First-principles data

tetragonal TaCuZn₂ (space group P4mm) | DFT (r2SCAN) | intrinsic resistivity at 300 K 11.4 micro-ohm cm
cubic V₃Ir (space group Fm3̄m) | DFT (r2SCAN) | intrinsic resistivity at 300 K 28.9 micro-ohm cm
tetragonal WCu₂Ag (space group P4/mmm) | DFT (r2SCAN) | intrinsic resistivity at 300 K 11.6 micro-ohm cm
trigonal GeSi₂C₂Sn (space group P3m1), sheared by +5.4% between the [11̄00] and [112̄0] axes | DFT (PBEsol) (remark: doubtful: the k-mesh, or the interpolation on it, may be too coarse) | intrinsic resistivity at 300 K 32.5 micro-ohm cm
tetragonal Mg₃Y₄Al (space group P4/mmm) | DFT (r2SCAN) | intrinsic resistivity at 300 K 64.3 micro-ohm cm
V2WNb2 (space group R-3m) | DFT (r2SCAN) | intrinsic resistivity at 300 K 27.9 micro-ohm cm
Ti2SiN (space group P63/mmc) | DFT (PBEsol) | intrinsic resistivity at 300 K 11.9 micro-ohm cm
orthorhombic NbZrTi₂N₄ (space group Pmm2) | DFT (PBEsol) | intrinsic resistivity at 300 K 24.5 micro-ohm cm